Cu-In compound Cu₇In₆ (space group R3̄m, #166) | PBEsol | min. optical phonon freq. at Γ (imag. as negative): 21.84 cm-1